Computed values

Zr4CdAg (space group P4/mmm) was studied in MACE-MPA-0 (machine-learned potential), where its formation energy per atom equals -0.12 eV per atom. tetragonal Cs₄Sr₄P₂BiAs (space group #107) was studied in LDA+SOC (remark: doubtful: it includes the strain energy of another functional's geometry), where its formation energy per atom equals -0.77 eV per atom. Within r2SCAN, tetragonal MoCs₂F₅ (space group #123) (remark: not the ground state) is found to have a formation energy per atom of -2.87 eV per atom. Within AM05, trigonal Au₂HfYGe₂ (space group #164) is found to have a formation energy per atom of -0.64 eV per atom. Within PBEsol, orthorhombic Ga₃InPSb₃ (space group #38) is found to have a formation energy per atom of -0.07 eV per atom. trigonal Sn₃SSe₅ (space group #156) was studied in HSE06+D3(BJ), where its formation energy per atom equals -0.47 eV per atom. Within rSCAN, rhombohedral SnAg₂Sb₂ (space group #166) (remark: doubtful: it includes the strain energy of another functional's geometry) is found to have a formation energy per atom of 0.19 eV per atom. tetragonal Ru₂MoTi₃ (space group #123) was studied in LAK (remark: doubtful: it includes the strain energy of another functional's geometry), where its formation energy per atom equals -0.57 eV per atom. Within HSE06, tetragonal TiYSi (space group #129) is found to have a formation energy per atom of -0.74 eV per atom. tetragonal SnSrN₂ (space group #122) was studied in PBEsol+D3(BJ)-ATM, where its formation energy per atom equals -0.56 eV per atom. orthorhombic YCuSrS₃ (space group #63) was studied in MACE-MPA-0 (machine-learned potential), where its formation energy per atom equals -1.70 eV per atom. Within HSE06, rhombohedral Al₅In₂As₄Sb₃ (space group #160) is found to have a formation energy per atom of -0.38 eV per atom. orthorhombic K₃FrF₄ (space group #65) was studied in PBEsol, where its formation energy per atom equals -2.64 eV per atom. Within LDA, orthorhombic GaSBr (space group #31) is found to have a formation energy per atom of -0.93 eV per atom. monoclinic ThCaBr₆ (space group #12) was studied in rev-vdW-DF2 (remark: doubtful: it includes the strain energy of another functional's geometry), where its formation energy per atom equals -2.10 eV per atom. Within r2SCAN, monoclinic Al₄Se₃O₂ (space group #12) is found to have a formation energy per atom of -1.37 eV per atom.